compound & space group & functional & result \\
\hline
Hf4VTa5Si6 & P3 & PET-OMAD-S (machine-learned potential) & elastic stiffness c44 60.72 GPa \\
Pb4Se5Sn & #139 & PBEsol & elastic stiffness c44 17.17 GPa; Poisson's ratio (Hill) 0.259; speed of sound (longitudinal, polycrystalline) 3.421 km/s; shear sound speed (polycrystalline) 1.950 km/s; θD from the mean sound velocity 210.5 K \\